{"compound": "reaction Mo(CH2CHCH2)Cp(CO)2* → Mo(CH2CHCH)Cp(CO)2* + H* on Mo(110) precovered with 1.7 (Cp) per nm²", "system": "1.75 nm² cell", "method": "RPBE//rev-vdW-DF2", "remark": "no saddle, as the path falls straight to the products", "energy of the highest point on the proposed path relative to the gas-phase reactant [eV]": -1.71}